Simulation summary

[HSE06 ΔSCF on r²SCAN+rVV10 geometries] silanol-terminated SiO2 (α-cristobalite, (101) face) with 4.9 single ≡Si–OH sites per nm², O atom (in Cl3H2HfO3Ti; bonded to H and Hf; accepting an H bond from O) of the adsorbed product of the step Hf-O-H* + TiCl4 → Hf-O-TiCl3* + HCl (earlier: HfCl4 binds at O-H and loses Cl as HCl, then H2O replaces the grafted group's Cl with OH, releasing HCl (three times)), surface concentration Γ = 0.61 nm⁻² (remark: its lab check passed, but had no case like this; the product may have lower forms): binding energy Eb of the oxygen 1s level with respect to the vacuum level of the surface without adsorbates (calibrated to one measured line) = 538.18 eV, O 1s core-level shift with respect to the substrate line = 0.23 eV